1. Y2ScInN4 [Cm]: optB88-vdW m_e* 0.39 m_0
2. Sn₂SiGeS₈ [C2]: GGA-PBEsol m_e* 0.37 m_0
3. Sc₂Ge₂S₅ [P-3m1], 2D sheet, 2 layers thick: rev-vdW-DF2 m_e* 0.26 m_0
4. LaY3Zr4O14 [R-3m]: PW91 m_e* 0.76 m_0